Simulation summary

Formula & Symmetry & Case & measured & Functional & Result \\
\hline
Li4Mg5O7 & P-3m1 & - & - & r²SCAN & theoretical density 3.11 g/cm3; energy above the lowest-energy combination of other phases 24 meV per atom; atomisation energy per atom 4.75 eV per atom \\
cesium carbide (CsC$_2$) & R$\bar{3}$m, No. 166 & - & - & r2SCAN+rVV10 & theoretical density 2.42 g/cm3; atomisation energy per atom 5.44 eV per atom \\
HoScCF$_2$ & P3m1, No. 156 & - & - & r²SCAN & theoretical density 6.56 g/cm3; energy above the lowest-energy combination of other phases 54 meV per atom \\
MgPtIn & P-62m & - & - & r²SCAN & theoretical density 9.69 g/cm3; energy above the lowest-energy combination of other phases 33 meV per atom; atomisation energy per atom 3.91 eV per atom; electronic density of states at the Fermi level N(E$_F$) 0.36 per eV per atom \\
potassium gold zirconium telluride (K$_2$Au$_2$ZrTe$_4$) & C2/m, No. 12 & - & - & r2SCAN+rVV10 & theoretical density 6.76 g/cm3; energy above the lowest-energy combination of other phases 58 meV per atom; atomisation energy per atom 3.63 eV per atom; electronic density of states at the Fermi level N(E$_F$) 0.11 per eV per atom \\
TiP$_2$O$_7$ & Pa$\bar{3}$, No. 205 & - & TiP2O7 (cubic, Pa-3): density 3.106 g/cm³ (x-ray data) & r²SCAN & theoretical density 2.73 g/cm3; energy above the lowest-energy combination of other phases 26 meV per atom; atomisation energy per atom 5.80 eV per atom \\
TlAl4As3S2 & I41md & - & - & r2SCAN+rVV10 & theoretical density 4.23 g/cm3; atomisation energy per atom 3.97 eV per atom \\
AuBe5-type GdCu$_5$ & - & - & - & r²SCAN & theoretical density 9.19 g/cm3; energy above the lowest-energy combination of other phases 26 meV per atom; atomisation energy per atom 4.06 eV per atom; electronic density of states at the Fermi level N(E$_F$) 0.43 per eV per atom \\
Rh-In compound Rh$_3$In$_7$ & Im$\bar{3}$m, No. 229 & - & - & r²SCAN & theoretical density 8.85 g/cm3; energy above the lowest-energy combination of other phases 44 meV per atom; atomisation energy per atom 3.68 eV per atom; electronic density of states at the Fermi level N(E$_F$) 0.50 per eV per atom \\
zinc tantalum oxide (ZnTa$_2$O$_6$) & P$\bar{3}$1m, No. 162 & - & - & r²SCAN & theoretical density 8.34 g/cm3; atomisation energy per atom 6.52 eV per atom \\
ErNi₂As₂ & No. 139 & - & - & LDA & theoretical density 9.71 g/cm3; electronic density of states at the Fermi level N(E$_F$) 0.32 per eV per atom \\
lanthanum palladium antimonide (LaPdSb$_2$) & P4/nmm, No. 129 & - & - & r²SCAN & theoretical density 7.79 g/cm3; energy above the lowest-energy combination of other phases 14 meV per atom; atomisation energy per atom 4.26 eV per atom; electronic density of states at the Fermi level N(E$_F$) 0.72 per eV per atom \\
U-Al compound UAl$_2$ & P6$_3$/mmc, No. 194 & - & UAl2 (Fd-3m): density 8.1 g/cm³ (293 K) & r²SCAN & theoretical density 8.28 g/cm3; atomisation energy per atom 4.49 eV per atom; electronic density of states at the Fermi level N(E$_F$) 0.565 per eV per atom \\
AcSBr & Pca21 & - & - & r2SCAN+rVV10 & theoretical density 5.83 g/cm3; energy above the lowest-energy combination of other phases 4 meV per atom; atomisation energy per atom 5.28 eV per atom \\
Th$_5$Ni$_4$B$_5$C$_5$ & P4/n, No. 85 & no spin & - & r²SCAN & theoretical density 9.53 g/cm3; atomisation energy per atom 6.68 eV per atom; electronic density of states at the Fermi level N(E$_F$) 0.257 per eV per atom \\
barium silver sulfide (BaAg$_4$S$_3$) & R$\bar{3}$c, No. 167 & - & - & r2SCAN+rVV10 & theoretical density 5.67 g/cm3; energy above the lowest-energy combination of other phases 65 meV per atom; atomisation energy per atom 3.67 eV per atom \\
Zn(OH)F & Pnma, No. 62 & - & - & r2SCAN+rVV10 & theoretical density 4.59 g/cm3; energy above the lowest-energy combination of other phases 28 meV per atom; atomisation energy per atom 3.76 eV per atom \\
Pd-Pt-Ga compound Pd$_2$Pt$_3$Ga & P6$_3$/mcm, No. 193 & - & - & r²SCAN & theoretical density 16.09 g/cm3; energy above the lowest-energy combination of other phases 9 meV per atom; atomisation energy per atom 5.01 eV per atom; electronic density of states at the Fermi level N(E$_F$) 0.60 per eV per atom \\
Tm-Ni-In compound Tm$_3$Ni$_2$In$_4$ & P$\bar{6}$, No. 174 & - & - & r²SCAN & theoretical density 9.59 g/cm3; energy above the lowest-energy combination of other phases -35 meV per atom; electronic density of states at the Fermi level N(E$_F$) 0.31 per eV per atom \\
beryllium telluride (BeTe) & F$\bar{4}$3m, No. 216 & - & density 5.09 g/cm³ (zincblende, calculated density), cohesive energy 661 kJ/mol (heats of formation) & r²SCAN & theoretical density 5.01 g/cm3; energy above the lowest-energy combination of other phases -465 meV per atom; atomisation energy per atom 3.50 eV per atom \\
CsZr3TiN5 & R3m & - & - & r2SCAN+rVV10 & theoretical density 6.46 g/cm3; energy above the lowest-energy combination of other phases 66 meV per atom; atomisation energy per atom 6.41 eV per atom; electronic density of states at the Fermi level N(E$_F$) 0.18 per eV per atom \\
MgSO$_4$ & Pnma, No. 62 & - & MgSO4 (orthorhombic, Cmcm): density 2.96 g/cm³; MgSO4 (phase not stated): cohesive energy 2708.1 kJ/mol (enthalpy of atomisation at 298 K) & r²SCAN & theoretical density 2.95 g/cm3; energy above the lowest-energy combination of other phases 5 meV per atom; atomisation energy per atom 4.76 eV per atom \\
Na-Lu-Ir compound NaLu$_2$Ir & Fm$\bar{3}$m, No. 225 & - & - & PBE & theoretical density 11.04 g/cm3; energy above the lowest-energy combination of other phases 249 meV per atom; atomisation energy per atom 4.52 eV per atom; electronic density of states at the Fermi level N(E$_F$) 0.55 per eV per atom \\
beryllium indium gallium telluride (BeInGaTe$_4$) & I$\bar{4}$, No. 82 & - & - & r2SCAN+rVV10 & theoretical density 5.56 g/cm3; energy above the lowest-energy combination of other phases 11 meV per atom \\